DFT results

Within RPBE-D3//r²SCAN+rVV10, Pt(MeCp)Me3 adsorbed on bare hexagonal La2O3(0001) (molecularly adsorbed at 0.83 per nm²) (remark: not checked against measurements) is found to have an E$_{slab}$+ads − E$_{slab}$ − E$_{ads}$,free of -0.69 eV.
Within rev-vdW-DF2, H2O2 adsorbed on Ir(111) precovered with 2.9 PF3 per nm² (1.03 nm² cell) (remark: this method missed its lab check on clean surfaces) is found to have a chemisorption or physisorption energy (negative if bound) of -0.69 eV and a ΔE$_{ads}$ relative to the clean surface (positive = weaker adsorption) of -0.03 eV.
Ru(CH2CHCHCH2)(PhEt) adsorbed on Ru(0001) precovered with 7.5 CO per nm² (1.59 nm² cell, PhEt: ethylbenzene) was studied in rev-vdW-DF2 (remark: this method missed its lab check on clean surfaces; an adsorbate's ring lies on the surface, and has nearly left its metal; an adsorbed state may be short-lived), where its chemisorption or physisorption energy (negative if bound) equals -2.17 eV.
CH3CHO adsorbed on Al-terminated NiAl(100) was studied in RPBE//rev-vdW-DF2 (remark: the same calculation in rev-vdW-DF2 missed its lab check), where its chemisorption or physisorption energy (negative if bound) equals -1.64 eV and its reaction energy to form it from the gases CH$_{4}$, H$_{2}$O and H$_{2}$ equals 1.07 eV.
Al(hfac)(CH3)2 adsorbed on Al/Cu-terminated θ-CuAl2(101) (hfac: hexafluoroacetylacetonate) was studied in optB88-vdW//rev-vdW-DF2 (remark: the same calculation in rev-vdW-DF2 missed its lab check; some starts fell apart, so it may be short-lived), where its chemisorption or physisorption energy (negative if bound) equals -1.98 eV and its formation energy referenced to solid Al and gas-phase CH$_{4}$, H$_{2}$O, HF and H$_{2}$ equals 6.68 eV.
Within r²SCAN+rVV10//rev-vdW-DF2, H$_{2}$ on Mo(110) in the presence of preadsorbed acac (2.3 ligands/nm²) (1.75 nm² cell, acac: acetylacetonate) (remark: the same calculation in rev-vdW-DF2 missed its lab check on clean surfaces; the layer has a lower arrangement that the search missed) is found to have a chemisorption or physisorption energy (negative if bound) of -0.61 eV.
PH$_{3}$ adsorbed on low-quartz SiO$_{2}$(10$\bar{1}$0) with 7.6 vicinal silanols per nm² (molecularly adsorbed at 0.76 per nm²) was studied in r²SCAN+rVV10 (remark: this method missed its lab check), where its E$_{slab}$+ads − E$_{slab}$ − E$_{ads}$,free equals -0.32 eV.
Within RPBE//rev-vdW-DF2, Al(CH3)3 adsorbed on Al-terminated RuAl(100) precovered with 2.5 Me-amd per nm² (1.61 nm² cell, Me-amd: N,N'-dimethylacetamidinate) (remark: the same calculation in rev-vdW-DF2 missed its lab check on clean surfaces) is found to have a chemisorption or physisorption energy (negative if bound) of 1.04 eV.
GaMe3 adsorbed on Ge(111), with one Cl on each top Ge atom (molecularly adsorbed at 0.80 per nm²) was studied in ωB97M-V//r²SCAN+rVV10 (remark: not checked against measurements), where its E$_{slab}$+ads − E$_{slab}$ − E$_{ads}$,free equals -0.40 eV.
an otherwise bare GaP(110) slab with adsorbed acetic acid (molecularly adsorbed at 0.80 per nm²) was studied in HSE06-D3//r²SCAN+rVV10 (remark: the same calculation in r2SCAN+rVV10 missed its lab check), where its E$_{slab}$+ads − E$_{slab}$ − E$_{ads}$,free equals -1.19 eV.
Within rev-vdW-DF2, CH3 adsorbed on Al/Sc-terminated Al3Sc(111) precovered with 2.5 (MeCp) per nm² (supercell area of 2.03 nm²) (remark: this method missed its lab check on clean surfaces; the surface itself rearranges; may include a further rebuilding of the surface) is found to have a chemisorption or physisorption energy (negative if bound) of -1.91 eV.
Within rev-vdW-DF2//r²SCAN+rVV10, Ti(OiPr)4 adsorbed on hydroxylated wurtzite ZnO(0001), with 5.6 bridging OH per nm² (molecularly adsorbed at 0.69 per nm²) (remark: not checked against measurements; partly dissociated, with a bond stretched by over 18%; the slab has an unscreened polarization field; a bond of the surface opens) is found to have an E$_{slab}$+ads − E$_{slab}$ − E$_{ads}$,free of -2.19 eV.
O$_{3}$ on unpassivated, bare Ag(111) (molecularly adsorbed at 0.87 per nm²) was studied in r²SCAN+rVV10 (remark: this method missed its lab check), where its E$_{slab}$+ads − E$_{slab}$ − E$_{ads}$,free equals -2.14 eV.
Within rev-vdW-DF2//r²SCAN+rVV10, CO2 adsorbed on aminated monoclinic HfO2(001), with 3.8 bridging NH2 and 3.8 bridging OH per nm² (coverage 0.95 per nm², intact) (remark: not checked against measurements; the surface is metastable, as it has a lower form; at best metastable, as a reacted form is lower in r2SCAN+rVV10) is found to have an E$_{slab}$+ads − E$_{slab}$ − E$_{ads}$,free of -0.25 eV.
Within RPBE-D3//r²SCAN+rVV10, CH$_{4}$ adsorbed on bare 4H-SiC(11$\bar{2}$0) (molecularly adsorbed at 0.93 per nm²) (remark: the same calculation in r2SCAN+rVV10 missed its lab check) is found to have an E$_{slab}$+ads − E$_{slab}$ − E$_{ads}$,free of -0.17 eV.
Within RPBE-D3//r²SCAN+rVV10, atomic N adsorbed on GaN(10-10), with one F on each top Ga and one H on each top N (coverage 1.01 per nm²) (remark: not checked against measurements; at best metastable, as a reacted form is lower in r2SCAN+rVV10; a bond of the surface opens) is found to have an E$_{slab}$+ads − E$_{slab}$ − E$_{ads}$,free of -1.08 eV and a ΔE$_{ads}$ relative to ½ N$_{2}$(g) of 3.97 eV.
Within RPBE-D3//r²SCAN+rVV10, CF2 adsorbed on InP(100)-(2×2), ending in P dimers with one H each (coverage 0.72 per nm², intact) (remark: not checked against measurements; at best metastable, as a reacted form is lower in r2SCAN+rVV10; a bond of the surface opens) is found to have an E$_{slab}$+ads − E$_{slab}$ − E$_{ads}$,free of -1.26 eV.
CH$_{4}$ adsorbed on Ta-precovered (17.9 nm⁻²) Al-terminated Al$_{3}$Ta(110) (supercell area of 1.4 nm²) was studied in optB88-vdW//rev-vdW-DF2 (remark: the same calculation in rev-vdW-DF2 missed its lab check on clean surfaces), where its chemisorption or physisorption energy (negative if bound) equals -0.31 eV.
Within r²SCAN+rVV10//rev-vdW-DF2, atomic Cl adsorbed on Si-terminated NbSi2(10-12) precovered with 9.1 Cl per nm² (1.53 nm² cell) (remark: the same calculation in rev-vdW-DF2 missed its lab check on clean surfaces; the surface itself rearranges; the layer rearranges into a higher form than its reference, and a lower one may exist; the layer has a lower arrangement that the search missed; the search may have missed a lower arrangement of the layer; may include a further rebuilding of the surface) is found to have a chemisorption or physisorption energy (negative if bound) of -3.53 eV and a ΔE$_{ads}$ relative to the clean surface (positive = weaker adsorption) of 0.28 eV.
CH$_{3}$CH$_{2}$OH on Rh(111) with 1.9 preadsorbed MeCp ligands per nm² (supercell area of 1.57 nm²) was studied in optB88-vdW//rev-vdW-DF2 (remark: the same calculation in rev-vdW-DF2 missed its lab check on clean surfaces), where its chemisorption or physisorption energy (negative if bound) equals -0.73 eV.
Within r²SCAN+rVV10//rev-vdW-DF2, BHF2 adsorbed on Pt(111) (remark: the same calculation in rev-vdW-DF2 missed its lab check; some starts fell apart, so it may be short-lived) is found to have a chemisorption or physisorption energy (negative if bound) of -0.15 eV and a reaction energy to form it from the gases HF, BH$_{3}$ and H$_{2}$ of -3.17 eV.
TaI$_{5}$(ads) on TaSi$_{2}$(10$\bar{1}$2) (Si-term., 6.5 CH$_{3}$/nm² preadsorbed) (supercell area of 1.53 nm²) was studied in rev-vdW-DF2 (remark: this method missed its lab check on clean surfaces; the surface itself rearranges; an adsorbed state may be short-lived), where its chemisorption or physisorption energy (negative if bound) equals -0.92 eV.
MoO$_{2}$Cl adsorbed on O-precovered (8.9 nm⁻²) Si-terminated Mo$_{3}$Si(110) (supercell area of 1.35 nm²) was studied in optB88-vdW//rev-vdW-DF2 (remark: the same calculation in rev-vdW-DF2 missed its lab check on clean surfaces; the surface itself rearranges; the layer rearranges into a higher form than its reference, and a lower one may exist; the layer has a lower arrangement that the search missed), where its chemisorption or physisorption energy (negative if bound) equals -4.41 eV and its ΔE$_{ads}$ relative to the clean surface (positive = weaker adsorption) equals -0.15 eV.
F* on Si-terminated PtSi(011) (b < a < c) pre-covered with 12.7 Pt nm⁻² (supercell area of 1.58 nm²) was studied in r²SCAN+rVV10//rev-vdW-DF2 (remark: the same calculation in rev-vdW-DF2 missed its lab check on clean surfaces; the surface itself rearranges; the layer has a lower arrangement that the search missed; the layer is metastable), where its chemisorption or physisorption energy (negative if bound) equals -4.95 eV.
WOF$_{4}$ at Si-terminated WSi$_{2}$(112) (tetragonal polymorph) precovered by 4.8 CH$_{3}$ per nm² (supercell area of 1.24 nm²) was studied in optB88-vdW//rev-vdW-DF2 (remark: the same calculation in rev-vdW-DF2 missed its lab check on clean surfaces), where its chemisorption or physisorption energy (negative if bound) equals -0.50 eV.
Within optB88-vdW//rev-vdW-DF2, SiH$_{2}$I$_{2}$ adsorbed on the Ru/Si-terminated (110) facet of RuSi with CsCl-type structure at an Si precoverage of 14.4 per nm² (supercell area of 0.97 nm²) (remark: the same calculation in rev-vdW-DF2 missed its lab check on clean surfaces) is found to have a chemisorption or physisorption energy (negative if bound) of -0.66 eV.
Co(tmeda)Cl2 adsorbed on Si-terminated CoSi2(111) precovered with 5.4 CH3 per nm² (1.49 nm² cell, tmeda: tetramethylethylenediamine) was studied in r²SCAN+rVV10//rev-vdW-DF2 (remark: the same calculation in rev-vdW-DF2 missed its lab check on clean surfaces; the surface itself rearranges), where its chemisorption or physisorption energy (negative if bound) equals -1.75 eV.
CH4 adsorbed on hydroxylated tetragonal SrTiO3(001), SrO-ended, with 3.3 OH that bridge two Sr and 3.3 lattice OH per nm² (coverage 0.83 per nm², intact) was studied in ωB97M-V//r²SCAN+rVV10 (remark: not checked against measurements; the real surface's reconstruction is left out; the surface is metastable, as it has a lower form), where its E$_{slab}$+ads − E$_{slab}$ − E$_{ads}$,free equals -0.24 eV.
Ru(EtCp)2 adsorbed on bare cubic TaN(100), distorted (molecularly adsorbed at 0.65 per nm²) was studied in r²SCAN+rVV10 (remark: this method missed its lab check; a lower magnetic state wasn't used; partly dissociated, with a bond stretched by over 18%; the thin slab distorts; the surface is metastable, as it has a lower form; a bond of the surface opens), where its E$_{slab}$+ads − E$_{slab}$ − E$_{ads}$,free equals -1.35 eV.
SiH$_{2}$I$_{2}$ adsorbed on Ni-terminated δ-Ni$_{2}$Si(100) (axes b < a < c) precovered with 5.7 I per nm² (supercell area of 1.05 nm²) was studied in r²SCAN+rVV10//rev-vdW-DF2 (remark: the same calculation in rev-vdW-DF2 missed its lab check on clean surfaces; an adsorbed state may be short-lived), where its chemisorption or physisorption energy (negative if bound) equals -1.14 eV.
CH$_{4}$ adsorbed on the β-Si$_{3}$N$_{4}$(0001) surface bearing 6.0 Cl and 6.0 NH groups per nm² (molecularly adsorbed at 0.67 per nm²) was studied in RPBE-D3//r²SCAN+rVV10 (remark: not checked against measurements), where its E$_{slab}$+ads − E$_{slab}$ − E$_{ads}$,free equals -0.13 eV.
Within r²SCAN+rVV10, RuCp2 adsorbed on bare amorphous Al2O3 (coverage 0.90 per nm², intact) (remark: not checked against measurements; one small patch, and a learned potential made the glass; a bond of the surface opens) is found to have an E$_{slab}$+ads − E$_{slab}$ − E$_{ads}$,free of -1.18 eV.